Simulation summary

| compound | space group | system | method | remark | result |
|---|---|---|---|---|---|
| TaCl5 adsorbed on bare GaN(10-10) | - | coverage 1.01 per nm², intact | r2SCAN+rVV10 | partly dissociated, with a bond stretched by over 18% | distortion energy of the surface on adsorption 2.48 eV; E_def(adsorbate) 5.95 eV; interaction term of the adsorption energy, with adsorbate and surface in their deformed geometries -12.77 eV; nonlocal dispersion component of E_ads -0.75 eV; change in vibrational zero-point energy (ZPE) due to adsorption 0.03 eV; maximum adsorbate vibrational wavenumber (harmonic approximation) 363 1/cm |
| monoclinic hafnia | - | defect pair of a Sn atom occupying a Hf lattice site and a C atom occupying an O lattice site, O sublattice position coordinated by 4 Hf atoms, mean separation 2.20 Å, total spin magnetization 1 μB (charge state -1), 0 μB (charge state -2) | r2SCAN | one charge is never the lowest (negative U); such barriers missed their lab check, and real ones can be far lower | classical electron capture barrier at charge -1 from the configuration coordinate diagram 0.49 eV; Marcus electron-capture barrier, q = -1 0.49 eV |
| HZO (HfZrO4) | Pc, #7 | defect pair of a La atom occupying a Hf lattice site and an Al atom occupying a Hf lattice site, polar orthorhombic phase, Hf and Zr in alternate (001) planes, charge -1, spin 1/2, about C1 symmetry, nucleus: O with 1 Al at 2.00 Å, 1 Hf at 2.08 Å, 1 O at 2.20 Å and 1 Zr at 2.22 Å, 2.2 Å from the atom with the most spin | r2SCAN on HSE06 geometries | this charge is never the stable one | ¹⁷O CQ -4.82 MHz; net spin within the atom's Voronoi cell 0.361 electrons |
| amorphous In-Ga-Zn oxide (In:Ga:Zn = 1:2:1) | - | Ga atom (bonded to 4 O; 3.93 Å from the defect) at interstitial H (charge +1; as a hydroxyl; nearest metals Ga at 2.4 Å, Ga at 2.5 Å, In at 2.6 Å, Ga at 2.7 Å and In at 3.0 Å) | r2SCAN | not checked against measurements; a learned potential made the glass; without the cell's charged background, about 0.2 eV higher per unit of positive charge; with the core hole its sign may differ | initial-state Ga 1s core-level binding energy shift relative to the Ga average in the defect-free film -0.15 eV; initial-state Ga 1s core-level binding energy shift relative to the same atom in the defect-free structure 0.06 eV |